First-principles data

Task: estimate the r2SCAN+rVV10 result for Re2O4Cl5 (P1, #1).
Answer: me* 14.00 m0